DFT results

CsScTe2 [P63/mmc], on the lattice of RbScTe2 | r²SCAN | orientationally averaged effective hole mass (harmonic average) 0.387 m_0 | VRH shear modulus G 21.13 GPa | modulus of elasticity (Hill average) 54.05 GPa | C11 59.83 GPa | C12 26.75 GPa
Mn2Pd4InP [R-3m] | HSE (remark: doubtful: it includes the strain energy of another functional's geometry) | formation energy -0.6 eV atom⁻¹
TlKBr$_2$ [#166] | r²SCAN | m$_e$* 0.44 m_0
MoPt2-type Ni$_2$V, biaxial ε$_∥$ = +3.6%, (001) plane | PET-OMAD-S (machine-learned potential) | energy relative to the unstrained structure 33.68 meV/atom | half-trace of the in-plane stress tensor (compression negative) 12.78 GPa
C$_6$Cl$_4$O$_6$Ru$_2$ [#12], at 2 gigapascals | rVV10 (remark: doubtful) | orientationally averaged effective hole mass (harmonic average) 4.351 m_0
In$_2$Sc$_6$N [#225], biaxial ε$_∥$ = +3%, (111) plane | WC | density of states within about 0.2 eV of the Fermi energy 0.996 states/eV per atom
Bi$_2$SbS [#166] | r²SCAN | volume per atom 29 Å3/atom
PtLa$_2$ [#166] | GGA-PBEsol | volume per atom 30 Å3/atom
Al$_2$SSe$_2$ [#109], ε_[110] = -3.6%, uniaxial | MGGAC | m$_e$* 0.46 m_0
Sc$_2$Mg$_3$O$_6$ [#160] | MACE-MPA-0 (machine-learned potential) | VRH shear modulus G 47.73 GPa | modulus of elasticity (Hill average) 126.8 GPa | C11 203.5 GPa | C12 124.1 GPa | C13 67.88 GPa | C33 189.4 GPa
SnNiPd [#189] | PBEsol+DMFT | maximum long-time d-shell magnetic moment in the paramagnetic phase 0.065 μB | largest unscreened (instantaneous) d-shell local moment 0.945 μB | quasiparticle mass enhancement 1.290
Ce2O2S [P-3m1] | GGA-PBEsol | volume per atom 18 Å3/atom
Ba2EuSb2 [P-3m1] | MACE-MPA-0 (machine-learned potential) | volume per atom 42 Å3/atom
monoclinic NbTe$_2$ [#12], biaxial ε$_∥$ = +4.5%, (010) plane | r²SCAN | longest Te–X distance (X = first-shell neighbor) 3.029 angstrom | relative change in the (010) interplanar spacing -1.614 %
Fe7SnAl4 [P-3m1] | GGA-PBEsol | compression modulus 144 GPa
Co2AuCuN [P4/mmm] | BEEF-vdW (remark: not the ground state) | magnetic moment per atom 0.0 μB per atom
Cu$_2$PbSiTe$_4$ [#23] | DFT-LDA (remark: doubtful: the gap is so narrow that the bands may be crossed or inverted) | computed direct gap E$_g$,dir 0.143 eV
TiHfPb$_2$O$_6$ [#123] | GW (G0W0@HSE06) | computed bandgap 3.5 eV
GaZnPdPt [#99] | HSEsol | density of states within about 0.2 eV of the Fermi energy 0.224 states/eV per atom | average Fermi velocity 9.291 10⁵ m/s
K2ZrTaS6 [Fm-3m] | N12 | density of states within about 0.2 eV of the Fermi energy 0.379 states/eV per atom | VRH shear modulus G 39.16 GPa | modulus of elasticity (Hill average) 100.7 GPa | C11 174.5 GPa | C12 29.91 GPa | C44 25.32 GPa
Mn$_2$LuBaO$_6$ [#123] | r²SCAN | magnetic moment per atom 0.7 μB per atom
Ga$_2$V$_6$C [#139], biaxial ε$_∥$ = +0.75%, (100) plane | r²SCAN | volume per atom 13 Å3/atom
Cd$_2$Ca$_3$Ge$_4$ [#12] | SCAN | density of states within about 0.2 eV of the Fermi energy 0.187 states/eV per atom
perovskite-type Mn$_4$C, ε_[001] = +2.4%, uniaxial | PBEsol+DMFT | maximum long-time d-shell magnetic moment in the paramagnetic phase 2.791 μB | largest unscreened (instantaneous) d-shell local moment 3.260 μB